wurtzite aluminium nitride in P6₃mc, palladium on the aluminum site, charge -1, spin 1, about Cs symmetry, nucleus: Al with 4 N at 1.84 to 1.90 Å, 3.17 Å from the atom with the most spin, mean of 2 alike | r2SCAN on HSE06 geometries | e²qQ/h of ²⁷Al: -4.65 MHz | site spin magnetisation (Voronoi-cell integration): 0.004 electrons
α-Al2O3 in R-3c, Y on Al's site next to a vacancy of Al, charge 0, spin 1/2, about C1 symmetry, nucleus: Al with 6 O at 1.82 to 2.00 Å, 1.87 Å from the atom with the most spin | PBEsol on HSE06 geometries (remark: a lower, rearranged state exists) | e²qQ/h of ²⁷Al: -2.37 MHz | site spin magnetisation (Voronoi-cell integration): -0.004 electrons